Calculated properties

At the r²SCAN level, AcBeBrF4 (C2/m) shows an electrons per atom (filled shells, F 2p) of 5.5 and a band centre from the valence band top (filled shells, F 2p) of -5.05 eV.

At the r2SCAN+U level, CeWO4Br (Pc) shows an electrons per atom (filled shells, O 2p) of 4.8, a band centre from the valence band top (filled shells, O 2p) of -4.59 eV, an electrons per atom (filled shells, Br 4p) of 5.4 and a band centre from the valence band top (filled shells, Br 4p) of -2.44 eV.

At the r²SCAN level, GdMoO4Br (#2) shows an electrons per atom (filled shells, Gd 5d) of 1.1, a band centre from the valence band top (filled shells, Gd 5d) of -3.81 eV, an electrons per atom (filled shells, Gd 4f) of 7.1, a band centre from the valence band top (filled shells, Gd 4f) of -3.95 eV, an electrons per atom (filled shells, Mo 4d) of 3.4 and a band centre from the valence band top (filled shells, Mo 4d) of -5.41 eV.

According to r²SCAN, SrAu2Zn3 (#191) has an electrons per atom (filled shells, Au 5d) of 9.8, a band centre from the Fermi level (filled shells, Au 5d) of -4.98 eV, an electrons per atom (filled shells, Zn 3d) of 10 and a band centre from the Fermi level (filled shells, Zn 3d) of -7.65 eV.

According to r²SCAN, RhIr3Ge4 (#6) has an electrons per atom (filled shells, Ge 4p) of 2.6 and a band centre from the Fermi level (filled shells, Ge 4p) of -4.11 eV.

According to r2SCAN+rVV10, RbLiTlBi (#160) has an electrons per atom (filled shells, Rb 4p) of 6.0, a band centre from the valence band top (filled shells, Rb 4p) of -12.62 eV, an electrons per atom (filled shells, Tl 6s) of 1.7, a band centre from the valence band top (filled shells, Tl 6s) of -6.10 eV, an electrons per atom (filled shells, Tl 6p) of 1.7 and an electrons per atom (filled shells, Bi 6s) of 1.7.

According to r2SCAN+rVV10, RbNbOI4 (#5) has an electrons per atom (filled shells, I 5p) of 5.3 and a band centre from the valence band top (filled shells, I 5p) of -1.57 eV.

At the r2SCAN+rVV10 level, (NH4)2ReCl6 (#225) shows an electrons per atom (filled shells, N 2p) of 4.2, a band centre from the valence band top (filled shells, N 2p) of -8.81 eV, an electrons per atom (filled shells, H 1s) of 0.4, a band centre from the valence band top (filled shells, H 1s) of -8.81 eV, an electrons per atom (filled shells, Re 5d) of 4.9 and a band centre from the valence band top (filled shells, Re 5d) of -3.14 eV.